DFT results

We ran PET-OMAD-S (machine-learned potential) on Pt2TeSe3 (Pmc2_1) and found that its atomic volume is 21.0 Å³/atom.